Computed values

monoclinic zirconia (space group P21/c), (Ca_Zr–Si_Zr) defect complex, charge -1, spin 1/2, about C1 symmetry, nucleus: O with 1 O at 2.13 Å and 3 Zr at 2.18 to 2.26 Å, with the most spin; HSE06 (remark: this charge is never the stable one); isotropic hyperfine parameter a for ¹⁷O -71.5 MHz; electron–nuclear dipolar coupling constant T for ¹⁷O (A∥ = A_iso + 2T) -103 MHz; ¹⁷O NQCC -10.7 MHz; electric field gradient asymmetry parameter 0.10; spin-up minus spin-down electron count in the atom's Voronoi cell 0.658 electrons; s contribution to the site's PAW-sphere spin magnetisation 0.013 electrons
m-hafnium oxide, Rh_i, charge 0, spin 1/2, about C1 symmetry, nucleus: O with 3 Hf at 2.10 to 2.14 Å and 1 Rh at 2.22 Å, 2.22 Å from the atom with the most spin; PBEsol on HSE06 geometries (remark: this charge is never the stable one); isotropic hyperfine parameter a for ¹⁷O -47.7 MHz; electron–nuclear dipolar coupling constant T for ¹⁷O (A∥ = A_iso + 2T) -10.3 MHz; spin-up minus spin-down electron count in the atom's Voronoi cell 0.067 electrons
α-alumina, Au_Al, charge -1, spin 1/2, about C1 symmetry, nucleus: O with 3 Al at 1.82 to 1.96 Å and 1 Au at 2.26 Å, 2.26 Å from the atom with the most spin; r2SCAN on HSE06 geometries (remark: in a test radical the isotropic part was over 25% off the all-electron value); isotropic hyperfine parameter a for ¹⁷O -58.7 MHz; electron–nuclear dipolar coupling constant T for ¹⁷O (A∥ = A_iso + 2T) -18.8 MHz
rutile germanium dioxide (space group P42/mnm), (N_O–N_O) defect complex, charge 0, spin 1, about C2h symmetry, nucleus: O with 3 Ge at 1.88 to 1.91 Å, 2.68 Å from the atom with the most spin, mean of 4 alike; PBEsol on HSE06 geometries; isotropic hyperfine parameter a for ¹⁷O -2.57 MHz; electron–nuclear dipolar coupling constant T for ¹⁷O (A∥ = A_iso + 2T) -3.41 MHz; ¹⁷O NQCC 7.06 MHz; spin-up minus spin-down electron count in the atom's Voronoi cell 0.047 electrons
alpha-quartz SiO2 (space group P3221), S on O's site next to Zr on Si's site, charge +3, spin 1/2, about C1 symmetry, nucleus: O with 2 Si at 1.62 to 1.63 Å, 2.77 Å from the atom with the most spin; r2SCAN on HSE06 geometries (remark: in a test radical the isotropic part was over 25% off the all-electron value); isotropic hyperfine parameter a for ¹⁷O -22.4 MHz; electron–nuclear dipolar coupling constant T for ¹⁷O (A∥ = A_iso + 2T) -7.19 MHz
HZO (space group Pc), (Al_Hf–Ti_Hf) defect complex, polar orthorhombic phase, Hf and Zr in alternate (001) planes, charge -2, spin 1/2, about C1 symmetry, nucleus: O with 1 Ti at 1.98 Å and 2 Zr at 2.04 to 2.16 Å, 1.98 Å from the atom with the most spin; DD-PBE0 on HSE06 geometries; isotropic hyperfine parameter a for ¹⁷O 3.56 MHz; electron–nuclear dipolar coupling constant T for ¹⁷O (A∥ = A_iso + 2T) -0.68 MHz; ¹⁷O NQCC 1.49 MHz; spin-up minus spin-down electron count in the atom's Voronoi cell -0.002 electrons
rutile titanium dioxide (space group P42/mnm), (F_O–F_O) defect complex, charge 0, spin 1, about C2 symmetry, nucleus: O with 3 Ti at 1.87 to 2.03 Å, 2.03 Å from the atom with the most spin, mean of 2 alike; r2SCAN on HSE06 geometries (remark: in a test radical the isotropic part was over 25% off the all-electron value); isotropic hyperfine parameter a for ¹⁷O 1.83 MHz; electron–nuclear dipolar coupling constant T for ¹⁷O (A∥ = A_iso + 2T) -0.99 MHz
wurtzite ZnO (space group P63mc), Ir on Zn's site, charge +2, spin 1/2, about Cs symmetry, nucleus: O with 4 Zn at 1.94 to 1.98 Å, 3.93 Å from the atom with the most spin; r2SCAN on HSE06 geometries (remark: sensitive to the k-mesh; rough, as it's sensitive to the k-mesh; in a test radical the isotropic part was over 25% off the all-electron value); isotropic hyperfine parameter a for ¹⁷O -6.30 MHz; electron–nuclear dipolar coupling constant T for ¹⁷O (A∥ = A_iso + 2T) -1.45 MHz
hexagonal La2O3 (space group P-3m1), Sc on La's site, charge +1, spin 1/2, about Cs symmetry, nucleus: O with 5 La at 2.74 to 2.80 Å and 6 O at 3.00 to 3.13 Å, with the most spin; r2SCAN on HSE06 geometries (remark: in a test radical the isotropic part was over 25% off the all-electron value); isotropic hyperfine parameter a for ¹⁷O -82.3 MHz; electron–nuclear dipolar coupling constant T for ¹⁷O (A∥ = A_iso + 2T) -109 MHz
cubic yttrium oxide (space group Ia-3), Ni_Y, charge -2, spin 1/2, on the Y site with 6 O at a mean 2.28 Å, about C1 symmetry, nucleus: O with 1 Ni at 2.06 Å and 3 Y at 2.22 to 2.29 Å, 2.06 Å from the atom with the most spin; DD-PBE0 on HSE06 geometries; isotropic hyperfine parameter a for ¹⁷O -22.8 MHz; electron–nuclear dipolar coupling constant T for ¹⁷O (A∥ = A_iso + 2T) -4.14 MHz; ¹⁷O NQCC -2.42 MHz; spin-up minus spin-down electron count in the atom's Voronoi cell 0.017 electrons